hexagonal SrNiCuSi (P$\bar{6}$m2, #187), Ag atom occupying a Cu lattice site, 1 in every 8 substituted | SG4 | mean density of states in a window of roughly ±0.4 eV centred on E$_{F}$: 0.505 states/eV per atom
monoclinic KTlO(0 1 0) surface (C2/m, #12), slab thickness = 5.4 Å | r2SCAN | E$_{vac}$ − E$_{CBM}$: 2.27 eV